DFT results

According to DFT-r2SCAN, a (110)-oriented surface of tetragonal CuFe2Zr3 in No. 123 (d_slab = 8.8 Å) has a surface energy γ of 1.87 J/m2.

According to PET-OMat-S (machine-learned potential), a (11-20)-oriented surface of hexagonal CsSbSn in No. 186 (d_slab = 9.0 Å) has a surface energy γ of 0.25 J/m2.

According to HISS, a (010)-oriented surface of orthorhombic AgCa6Pt5 in No. 65 (d_slab = 22.0 Å) (remark: doubtful: it includes the strain energy of another functional's geometry) has a surface energy γ of 0.75 J/m2.

According to PET-OMat-S (machine-learned potential), a (010)-oriented surface of orthorhombic CaIn4MgNi2 in No. 38 (d_slab = 6.3 Å) has a surface energy γ of 0.83 J/m2.

At the N12 level, the (110) surface of Ca2CdAsBi in Cmc21 (8.6 Å film) shows a surface energy γ of 0.71 J/m2.

At the DFT-r2SCAN level, a (100)-oriented surface of tetragonal Ga5Mn2 in No. 127 (d_slab = 13.0 Å) (remark: doubtful: it includes the strain energy of another functional's geometry) shows a surface energy γ of 1.12 J/m2.

According to DFT-HSE06, a (101)-oriented surface of tetragonal Ba2CaCu2O6Zn in No. 123 (d_slab = 7.3 Å) (remark: doubtful: it includes the strain energy of another functional's geometry) has a surface energy γ of 0.55 J/m2.

According to MS0, a (100)-oriented surface of orthorhombic As4In5P in No. 44 (d_slab = 8.6 Å) (remark: doubtful: it includes the strain energy of another functional's geometry) has a surface energy γ of 0.56 J/m2.